compound, symmetry, method, remark, energy of mixing from TiAl3 and NbAl3 in the Pm-3m structure [meV/atom]
Ti3NbAl12, Im-3m, HSE06, doubtful: it includes the strain energy of another functional's geometry, 1.078
TiNbAl6, P4/mmm, AM05, doubtful: it includes the strain energy of another functional's geometry, 0.167